Simulation summary

NdAsO3 (space group P2_1/m, no. 11); r²SCAN+rVV10; volumetric mass density 6.64 g cm⁻³; energy above the lowest-energy combination of other phases 18 meV atom⁻¹
Hf3TaAl2C2 (space group P3m1); r²SCAN; volumetric mass density 10.39 g cm⁻³; energy above the lowest-energy combination of other phases 38 meV atom⁻¹; cohesive energy per atom 6.91 eV per atom; density of states at the Fermi level 0.31 per eV per atom
Zr6NbS8 (space group Fm-3m); r²SCAN; volumetric mass density 5.37 g cm⁻³; energy above the lowest-energy combination of other phases 182 meV atom⁻¹; cohesive energy per atom 5.86 eV per atom; density of states at the Fermi level 0.54 per eV per atom
MoTc4Si3 (space group C2/m); r²SCAN; volumetric mass density 8.81 g cm⁻³; energy above the lowest-energy combination of other phases 30 meV atom⁻¹; cohesive energy per atom 6.00 eV per atom; density of states at the Fermi level 0.86 per eV per atom